Within PBEsol on rescaled r2SCAN geometries, the bound H–vacancy pair, with the vacancy on the Ti site, in Al3Ti (No. 139) (H with 1 Ti and 3 Al neighbors) (remark: not checked against measurements; a site further from the vacancy may bind it more) is found to have a binding energy of interstitial H to the vacancy (positive if they attract, without zero-point energy) of -0.09 eV and a binding energy of interstitial H to the vacancy (positive if they attract, with zero-point energy from r2SCAN) of -0.08 eV. Within r2SCAN+rVV10 on rescaled r2SCAN geometries, H trapped at a vacancy of C in Ta2AlC (P63/mmc) (H next to 6 Ta) (remark: not checked against measurements) is found to have a binding energy of interstitial H to the vacancy (positive if they attract, without zero-point energy) of 0.95 eV and a binding energy of interstitial H to the vacancy (positive if they attract, with zero-point energy from r2SCAN) of 0.97 eV. Within DFT-r2SCAN, the bound H–vacancy pair, with the vacancy on the Ir site, in IrO2 (No. 136) (H coordinated by 1 O) (remark: not checked against measurements) is found to have a binding energy of interstitial H to the vacancy (positive if they attract, without zero-point energy) of 1.88 eV and a binding energy of interstitial H to the vacancy (positive if they attract, with zero-point energy) of 1.92 eV. Within r2SCAN+rVV10 on rescaled r2SCAN geometries, the bound H–vacancy pair, with the vacancy on the O site, in RuO2 (No. 136) (H with 3 Ru and 1 O neighbors) (remark: not checked against measurements; run without spin, though r2SCAN would give the crystal moments) is found to have a binding energy of interstitial H to the vacancy (positive if they attract, without zero-point energy) of 1.19 eV and a binding energy of interstitial H to the vacancy (positive if they attract, with zero-point energy from r2SCAN) of 1.33 eV. H trapped at a vacancy of P in MoP (P-6m2) (H next to 3 Mo and 1 P) was studied in PBEsol on rescaled r2SCAN geometries (remark: not checked against measurements), where its binding energy of interstitial H to the vacancy (positive if they attract, without zero-point energy) equals 0.85 eV and its binding energy of interstitial H to the vacancy (positive if they attract, with zero-point energy from r2SCAN) equals 0.93 eV. The bound H–vacancy pair, with the vacancy on the Al site, in AlV2C (No. 194) (H coordinated by 3 V) was studied in r2SCAN+rVV10 on rescaled r2SCAN geometries (remark: not checked against measurements), where its binding energy of interstitial H to the vacancy (positive if they attract, without zero-point energy) equals 1.10 eV and its binding energy of interstitial H to the vacancy (positive if they attract, with zero-point energy from r2SCAN) equals 1.07 eV. The bound H–vacancy pair, with the vacancy on the Ta site, in Ta2C (No. 164) (H coordinated by 3 Ta) was studied in r2SCAN+rVV10 on rescaled r2SCAN geometries (remark: not checked against measurements), where its binding energy of interstitial H to the vacancy (positive if they attract, without zero-point energy) equals 0.90 eV and its binding energy of interstitial H to the vacancy (positive if they attract, with zero-point energy from r2SCAN) equals 0.93 eV. Within RPBE on rescaled r2SCAN geometries, H trapped at a vacancy of B in ZrB2 (P6/mmm) (H next to 1 B) (remark: not checked against measurements) is found to have a binding energy of interstitial H to the vacancy (positive if they attract, without zero-point energy) of 1.82 eV and a binding energy of interstitial H to the vacancy (positive if they attract, with zero-point energy from r2SCAN) of 1.89 eV. The bound H–vacancy pair, with the vacancy on the Al site, in AlOs (No. 221) (H coordinated by 1 Os and 3 Al, one Os atom displaced from its own site onto the Al sublattice) was studied in DFT-r2SCAN (remark: not checked against measurements; the lone vacancy reconstructs, with one Os atom moved from its own site to a site of Al), where its binding energy of interstitial H to the vacancy (positive if they attract, without zero-point energy) equals 0.88 eV and its binding energy of interstitial H to the vacancy (positive if they attract, with zero-point energy) equals 0.92 eV. H trapped at a vacancy of Si in IrSi (Pnma) (H next to 2 Ir) was studied in DFT-r2SCAN (remark: not checked against measurements), where its binding energy of interstitial H to the vacancy (positive if they attract, without zero-point energy) equals 1.18 eV and its binding energy of interstitial H to the vacancy (positive if they attract, with zero-point energy) equals 1.13 eV. The bound vacancy–hydrogen pair in Pd (No. 225) (H coordinated by 3 Pd) was studied in PBEsol on rescaled r2SCAN geometries (remark: run without spin, though r2SCAN would give the crystal moments), where its binding energy of interstitial H to the vacancy (positive if they attract, without zero-point energy) equals 0.15 eV and its binding energy of interstitial H to the vacancy (positive if they attract, with zero-point energy from r2SCAN) equals 0.03 eV. The bound H–vacancy pair, with the vacancy on the Nb site, in NbC (No. 225) (H coordinated by 1 C) was studied in r2SCAN+rVV10 on rescaled r2SCAN geometries (remark: not checked against measurements), where its binding energy of interstitial H to the vacancy (positive if they attract, without zero-point energy) equals 1.89 eV and its binding energy of interstitial H to the vacancy (positive if they attract, with zero-point energy from r2SCAN) equals 1.93 eV. H trapped at a vacancy of Si in RuSi (Pm-3m) (H next to 2 Ru and 2 Si) was studied in r2SCAN+rVV10 on rescaled r2SCAN geometries (remark: not checked against measurements), where its binding energy of interstitial H to the vacancy (positive if they attract, without zero-point energy) equals 1.28 eV and its binding energy of interstitial H to the vacancy (positive if they attract, with zero-point energy from r2SCAN) equals 1.33 eV. Within DFT-r2SCAN, the bound H–vacancy pair, with the vacancy on the Ta site, in TaN (No. 189) (energetically most favorable Ta site, H adjacent to 3 Ta and 6 N) (remark: not checked against measurements) is found to have a binding energy of interstitial H to the vacancy (positive if they attract, without zero-point energy) of 1.30 eV and a binding energy of interstitial H to the vacancy (positive if they attract, with zero-point energy) of 1.30 eV. H trapped at a vacancy of Cu in CuAl2 (I4/mcm) (H next to 2 Al) was studied in PBEsol on rescaled r2SCAN geometries (remark: not checked against measurements; a site further from the vacancy may bind it more), where its binding energy of interstitial H to the vacancy (positive if they attract, without zero-point energy) equals -0.01 eV and its binding energy of interstitial H to the vacancy (positive if they attract, with zero-point energy from r2SCAN) equals -0.01 eV. Within RPBE on rescaled r2SCAN geometries, the bound H–vacancy pair, with the vacancy on the Si site, in Mo3Si (No. 223) (H coordinated by 3 Mo) (remark: not checked against measurements) is found to have a binding energy of interstitial H to the vacancy (positive if they attract, without zero-point energy) of 1.28 eV and a binding energy of interstitial H to the vacancy (positive if they attract, with zero-point energy from r2SCAN) of 1.39 eV. H trapped at a vacancy of N in Ti2CN (I41/amd) (H next to 6 Ti) was studied in DFT-r2SCAN (remark: not checked against measurements), where its binding energy of interstitial H to the vacancy (positive if they attract, without zero-point energy) equals 2.19 eV and its binding energy of interstitial H to the vacancy (positive if they attract, with zero-point energy) equals 2.35 eV. Within r2SCAN+rVV10 on rescaled r2SCAN geometries, the bound H–vacancy pair, with the vacancy on the Ti site, in Ti2N (No. 136) (H with 3 Ti and 1 N neighbors) (remark: not checked against measurements) is found to have a binding energy of interstitial H to the vacancy (positive if they attract, without zero-point energy) of 0.38 eV and a binding energy of interstitial H to the vacancy (positive if they attract, with zero-point energy from r2SCAN) of 0.40 eV. Within PBEsol on rescaled r2SCAN geometries, the bound H–vacancy pair, with the vacancy on the V site, in VSi2 (No. 180) (H with 1 V and 2 Si neighbors) (remark: not checked against measurements) is found to have a binding energy of interstitial H to the vacancy (positive if they attract, without zero-point energy) of 0.44 eV and a binding energy of interstitial H to the vacancy (positive if they attract, with zero-point energy from r2SCAN) of 0.48 eV. Within r2SCAN+rVV10 on rescaled r2SCAN geometries, the bound vacancy–hydrogen pair in V (No. 229) (H coordinated by 5 V) (remark: run without spin, though r2SCAN would give the crystal moments) is found to have a binding energy of interstitial H to the vacancy (positive if they attract, without zero-point energy) of 0.34 eV and a binding energy of interstitial H to the vacancy (positive if they attract, with zero-point energy from r2SCAN) of 0.41 eV. The bound H–vacancy pair, with the vacancy on the Pd site, in Pd2Si (No. 189) (lowest in energy of the symmetry-distinct Pd sites, H–Pd coordination number 2) was studied in DFT-r2SCAN (remark: not checked against measurements), where its binding energy of interstitial H to the vacancy (positive if they attract, without zero-point energy) equals 0.37 eV and its binding energy of interstitial H to the vacancy (positive if they attract, with zero-point energy) equals 0.35 eV. Within RPBE on rescaled r2SCAN geometries, the bound H–vacancy pair, with the vacancy on the Zr site, in ZrSi2 (No. 63) (H with 1 Si and 1 Zr neighbors) (remark: not checked against measurements) is found to have a binding energy of interstitial H to the vacancy (positive if they attract, without zero-point energy) of 0.47 eV. H trapped at a vacancy of V in VC (Fm-3m) (H next to 5 V, host C displaced off the lattice sites) was studied in r2SCAN+rVV10 on rescaled r2SCAN geometries (remark: not checked against measurements; run without spin, though r2SCAN would give the crystal moments; the lone vacancy reconstructs, with host C displaced off the lattice sites), where its binding energy of interstitial H to the vacancy (positive if they attract, without zero-point energy) equals 2.13 eV and its binding energy of interstitial H to the vacancy (positive if they attract, with zero-point energy from r2SCAN) equals 2.26 eV. Within r2SCAN+rVV10 on rescaled r2SCAN geometries, H trapped at a vacancy of Al in NbAl3 (I4/mmm) (the lowest of the inequivalent Al sites, H next to 2 Nb and 2 Al) (remark: not checked against measurements; it has a very soft mode at the vacancy, so its vibrations are rough) is found to have a binding energy of interstitial H to the vacancy (positive if they attract, with zero-point energy from r2SCAN) of 0.92 eV.